Calculated properties

Calculations on H-adsorbed GaAs(110) (θ = 3.0 H/nm², initially adsorbate-free surface) (1.35 nm² slab cell) with HSE06//r²SCAN+rVV10 (remark: r2SCAN+rVV10 missed its lab check on level shifts) yield a valence band maximum of the slab's upper half relative to vacuum of -5.27 eV and a LUMO level of the upper half of the slab relative to vacuum of -3.74 eV.
With HSE06//r²SCAN+rVV10, we obtain for SrO-terminated tetragonal SrTiO3 (001), bare before modification, with 7.4 O/nm² substituted by 2 Cl each (1.21 nm² slab cell) (remark: a rebuilt layer, which a real surface needn't reach) a valence band maximum of the slab's upper half relative to vacuum of -8.28 eV and a LUMO level of the upper half of the slab relative to vacuum of -4.82 eV.
Calculations on OH/H2O-terminated GaN(0001) (3:1, one ligand on every top Ga) after HF adsorption at 3.8 nm⁻² (1.05 nm² slab cell) with HSE06//r²SCAN+rVV10 (remark: a rebuilt layer, which a real surface needn't reach; the polar slab has an unscreened field; the starting surface has a lower form) yield a valence band maximum of the slab's upper half relative to vacuum of -8.00 eV and a LUMO level of the upper half of the slab relative to vacuum of -3.64 eV.
Calculations on H-terminated Ge(111) (one H per top Ge atom) with 0.8 H per nm² replaced by F (1.25 nm² slab cell) with HSE06//r²SCAN+rVV10 (remark: r2SCAN+rVV10 missed its lab check on level shifts) yield a valence band maximum of the slab's upper half relative to vacuum of -5.01 eV and a LUMO level of the upper half of the slab relative to vacuum of -3.84 eV.